First-principles data

zinc-blende aluminium antimonide, +1.5% biaxial strain in the (110) plane
functional: HSE06@PBE
calculated minimum vertical band gap: 1.658 eV
experiment: unstrained AlSb (F-43m): smallest direct gap = 2.2 eV (Gamma-point gap)

trigonal trigermanium tetranitride in P31c, +2% biaxial strain in the (10-10) plane
functional: HSE06@PBE
calculated minimum vertical band gap: 3.492 eV

cadmium diiodide, nanosheet
functional: GLLB-SC
calculated minimum vertical band gap: 4.068 eV

marcasite ferrous disulfide in Pnnm
functional: GW (G₀W₀@PBE)
calculated minimum vertical band gap: 1.074 eV

orthorhombic As2Ga3Sb in Imm2, -3% biaxial strain in the (100) plane
functional: LDA (VWN)
remark: doubtful: the gap is so narrow that the bands may be crossed or inverted
calculated minimum vertical band gap: 0.095 eV

orthorhombic ordered Ga0.75Al0.25Sb in Amm2, -1% uniaxial strain along [010]
functional: PBE0@PBE
calculated minimum vertical band gap: 1.633 eV

hexagonal Ba2H3NO6 in P-62m
functional: PBEsol
calculated minimum vertical band gap: 2.743 eV

trigonal GaIn3S2Te2 in P3m1
functional: optB88-vdW
calculated minimum vertical band gap: 0.257 eV